Simulation summary

BrCd₂ClCs₂F₄ (space group #107) was studied in PBEsol, where its E_f equals -2.06 eV/atom.
AlAsSeZn (space group #160) was studied in SevenNet-0+D3(BJ) (machine-learned potential), where its E_f equals -0.55 eV/atom.
ScPdNi4 (space group F-43m) was studied in PET-OMat-S (machine-learned potential), where its E_f equals -0.38 eV/atom.
Within PBEsol, Nb₃O₆Zr (space group #148) is found to have an E_f of -2.71 eV/atom.